Simulation summary

crystal & method & shortest distance across [Å] & interface dipole [eV] \\
\hline
tetragonal FePt(001)/normal spinel MgIn2S4(100) interface & r2SCAN+rVV10 & 2.30 & -0.56 \\
body-centered cubic Ta(110)/orthorhombic GeS(100) interface & r2SCAN+rVV10 & 2.40 & -0.19 \\